Calculated properties

We ran r2SCAN+D3(BJ) on Nb incorporated on the Hf sublattice (Nb_Hf) in HfTe3 [P21/m] (1 in 8) and found that its lattice parameter a is 5.861 Å, its unit cell dimension b is 3.894 Å, its c-axis length is 10.18 Å, its ⟨d⟩ from the doped site to its 8 NNs is 2.939 Å and its volume change per atom is -0.791 %.
We ran r2SCAN-L on AlNiTe2Br2 [P-1] (remark: doubtful: it includes the strain energy of another functional's geometry) and found that its formation energy from the elements is -0.59 eV per atom.
We ran r2SCAN meta-GGA on ZnGa2SnN4 [Pmm2] and found that its theoretical maximum bandgap in the neighbourhood of the Fermi energy is 0.231 eV and its theoretical electronic gap between occupied and empty levels is 0.231 eV.
We ran r2SCAN meta-GGA on Se substituting for As (site 2 of 5) in InAl5As5Sb [Pm] (1 in 20) and found that its lattice parameter a is 5.788 Å, its unit cell dimension b is 4.122 Å, its c-axis length is 12.44 Å, its ⟨d⟩ from the doped site to its 4 NNs is 2.644 Å and its volume change per atom is 0.083 %.
We ran r2SCAN meta-GGA on a neutral Au vacancy in AuAlS2 [P42/m] (32-atom cell, from the pure elements) and found that its ΔEf is 1.41 eV.
We ran r2SCAN meta-GGA on a neutral Zr-on-Ti antisite (Zr_Ti) in Zr2TiAu [P4/mmm] (32-atom cell) and found that its average outward breathing displacement of the defect's nearest neighbours is 0.046 Å and its maximum host-atom displacement Δr_max is 0.077 Å.
When ordered Ta1.5Nb0.5Ga [Amm2] is calculated with r2SCAN meta-GGA, the average volume per atom is 17.0 Å³ per atom.
We ran HSE06 hybrid DFT on Sr incorporated on the Ba sublattice (Sr_Ba) in Ba2PbB6O12 [R-3] (1 in 4) (remark: doubtful: it includes the strain energy of another functional's geometry) and found that its substitution energy E_sub is 0.18 eV.
When a neutral Hf vacancy (14-fold site) in Hf2Zr2O [P4/mmm] (40-atom cell, from the pure elements) is calculated with rev-vdW-DF2 (remark: doubtful: it includes the strain energy of another functional's geometry), the ΔEf is 2.62 eV.
When the neutral Ti vacancy (V_Ti) in TiIrSi [P31m] (27-atom cell, from the pure elements) is calculated with r2SCAN meta-GGA, the ΔEf is 2.97 eV.
We ran PET-MAD-S 1.6 (machine-learned potential) on a (110)-oriented Ta2NbRu3 surface [P4/mmm] (8.6 Å film) and found that its E_surf is 2.52 J/m^2.
When Ba2Zn2GeSn [P-6m2] is calculated with DFT (PBEsol), the density of electronic states g(E) within roughly 0.4 eV on either side of the Fermi level is 0.404 states/eV per atom.
We ran HLE17 on Sr3AsSb [Pmmn] and found that its theoretical bandgap is 1.44 eV.
When a neutral Ba vacancy (site 3 of 3) in Ba4Bi2O [P21/m] (28-atom cell) is calculated with PBEsol+D3, the theoretical maximum bandgap in the neighbourhood of the Fermi energy is 0.526 eV and the theoretical electronic gap between occupied and empty levels is 0.000 eV.
When a (10-10)-oriented Ca4RhAg3 surface [R-3m] (5.8 Å film) is calculated with r2SCAN meta-GGA, the average nearest-neighbor distance is 2.837 Å, the film thickness t from the outermost nuclear positions is 4.951 Å and the minimum distance between any two atoms is 2.642 Å.
We ran MS2 on In substituting for Pt (next to 3 Se and 3 Te) in a sheet of Pt3Se4Te2 (1 in 9) (remark: doubtful) and found that its work function is 5.11 eV.